formula; symmetry; theory; lattice parameter a [Å]; lattice constant c [Å]; crystallographic density Dx [g/cm³]; average nearest-neighbor distance [Å]; average nearest-neighbor distance around Ge (CN = 4) [Å]; average nearest-neighbor distance around Si (CN = 4) [Å]
tetragonal La2Ni3PtSi3Ge; P-4m2; r2SCAN meta-GGA; 4.130; 9.843; 7.969; 2.558; 2.391; 2.421